formula & symmetry & system & method & remark & mean atomic volume [A^3/atom] \\
\hline
PdNiSn2 & Pmn21 & - & PET-OMat-S (machine-learned potential) & - & 18.5 \\
Ga$_3$ScO$_6$ & R32, #155 & - & DFT-PBEsol & - & 10.2 \\
Sc$_8$AlInN$_{10}$ & R-3m, #166 & - & PET-OMAD-S (machine-learned potential) & - & 11.0 \\
Ag$_2$MnGeS$_4$ & I-42m, #121 & - & PET-OMat-S (machine-learned potential) & not the ground state & 19.7 \\
CaCr$_2$Ge$_2$O$_8$ & P-3c1, #165 & - & PBE+U & - & 15.1 \\
ZrCu2Au & Fm-3m & - & DFT-PBEsol & - & 15.0 \\
RbNaH$_2$O$_2$ & Pm, #6 & +1% biaxial strain in the (001) plane & DFT-PBE & - & 17.6 \\
ordered InSb$_{0.5}$As$_{0.5}$ & P-4m2, #115 & - & PBE+D3 & - & 32.2 \\